Calculated properties

At the r2SCAN+rVV10 level, Na3DyCl6 (space group P-31c) shows a ΔE_f of -2.36 eV/atom. At the DFT (r2SCAN) level, Pb8O5(AsO4)2 (space group C2/m) shows a volumetric mass density of 8.04 g/cm^3, a decomposition energy ΔE_d (compound minus competing phases) of -19 meV atom⁻¹ and an E_coh of 4.22 eV/atom.